formula	symmetry	system	theory	remark	result
ordered MnCoSi0.5Ge0.5	#187	1 + 1 superlattice	PBEsol+DMFT	-	maximum dynamically screened moment of a d shell in the paramagnetic state 2.545 Bohr magnetons; max. d-shell μ_inst 2.950 Bohr magnetons
Ir2PtNi	#119	-	PBEsol+DMFT	-	maximum dynamically screened moment of a d shell in the paramagnetic state 0.205 Bohr magnetons; max. d-shell μ_inst 1.057 Bohr magnetons; quasiparticle mass renormalisation 1.284
LiRuNiGa	F-43m	-	PBEsol+DMFT	-	maximum dynamically screened moment of a d shell in the paramagnetic state 0.201 Bohr magnetons; max. d-shell μ_inst 1.444 Bohr magnetons; quasiparticle mass renormalisation 1.346
HfZrTiAlN	#38	1 + 1 superlattice	PBEsol+DMFT	-	maximum dynamically screened moment of a d shell in the paramagnetic state 0.097 Bohr magnetons; max. d-shell μ_inst 1.579 Bohr magnetons; quasiparticle mass renormalisation 1.083
MgFePt2	#47	-	PBEsol+DMFT	-	maximum dynamically screened moment of a d shell in the paramagnetic state 2.817 Bohr magnetons; max. d-shell μ_inst 2.956 Bohr magnetons
Mn2Ga2Se5	-	sheet, two layers, parallel, Se over Se	PBEsol+DMFT	-	maximum dynamically screened moment of a d shell in the paramagnetic state 4.478 Bohr magnetons; max. d-shell μ_inst 4.523 Bohr magnetons
Y2PdAl	#38	-	PBEsol+DMFT	-	maximum dynamically screened moment of a d shell in the paramagnetic state 0.000 Bohr magnetons; max. d-shell μ_inst 0.752 Bohr magnetons; quasiparticle mass renormalisation 1.002
Fe3Al	#225	-	PBEsol+DMFT	-	maximum dynamically screened moment of a d shell in the paramagnetic state 2.210 Bohr magnetons; max. d-shell μ_inst 2.538 Bohr magnetons
MnCoFe2Al8	#123	1 + 1 superlattice	PBEsol+DMFT	-	maximum dynamically screened moment of a d shell in the paramagnetic state 0.992 Bohr magnetons; max. d-shell μ_inst 2.054 Bohr magnetons; quasiparticle mass renormalisation 1.969
MnVRh2	P4/mmm	2 + 2 superlattice	PBEsol+DMFT	not the ground state	maximum dynamically screened moment of a d shell in the paramagnetic state 3.035 Bohr magnetons; max. d-shell μ_inst 3.346 Bohr magnetons
Nb3Sb	#223	-	PBEsol+DMFT	-	maximum dynamically screened moment of a d shell in the paramagnetic state 0.049 Bohr magnetons; max. d-shell μ_inst 1.738 Bohr magnetons; quasiparticle mass renormalisation 1.109
Mn2CoNi	Cmmm	-	PBEsol+DMFT	-	maximum dynamically screened moment of a d shell in the paramagnetic state 1.481 Bohr magnetons; max. d-shell μ_inst 2.462 Bohr magnetons; quasiparticle mass renormalisation 2.675